Simulation summary

When SrBiF₆ (strontium bismuth fluoride) (space group R3̄m, No. 166) is calculated with r2SCAN+rVV10, the number of 6s electrons per bismuth atom in filled states is 1.5, the band center ε_6s − E_F of occupied Bi states is -8.38 eV, the number of 6p electrons per bismuth atom in filled states is 0.9, the band center ε_6p − E_F of occupied Bi states is -5.35 eV, the number of 2p electrons per fluorine atom in filled states is 5.6 and the band center ε_2p − E_F of occupied F states is -3.78 eV.